Computed values

Crystal; Case; Theory; d(P-Ga) of the new bond, product [Å]; d(H-As) of the new bond, product [Å]
clean GaAs(110); "reaction PH3(g) → PH2* + H* (dissociative adsorption; PH2 goes to the Ga atom and H to the As atom) at two top atoms that face each other across a trough (bare Ga and bare As), 1.35 nm² cell"; r2SCAN+rVV10; 2.35; 1.51